Simulation summary

B on C's site near the interface of SiO2 on the polar faces of 4H-SiC, 1.3 Å into the 4H-SiC from interface 1, the Si face, (0001), of 4H-SiC against SiO2 | HISS (remark: one site in one model; shallow levels aren't counted) | stable charge with the Fermi level at the VBM of 4H-SiC: 0.00 e | stable charge with the Fermi level at the CBM of 4H-SiC: -1 e